Simulation summary

Within optB88-vdW on rev-vdW-DF2 geometries, an ordered monolayer of the thiol C8H18S (R-SH → RS* + ½ H2, R = octyl) on pristine Al(111) (3.63 molecules/nm², 1 per cell) (remark: this kind of calculation missed its lab check; such changes were mostly too negative; noisy by about 0.05 eV; a thicker slab binds a little more weakly) is found to have a work function shift ΔΦ on coating of -0.81 eV. Within PBEsol, Ru at the Σ3 (111)[1-10] symmetric tilt grain boundary in bcc W (one solute atom per 0.70 nm²) (remark: only its sign in r2SCAN was checked against measurements) is found to have a ΔW$_{sep}$ per solute atom (Rice-Wang), solute at the most stable site of either fracture surface, negative for embrittlement of 0.00 eV.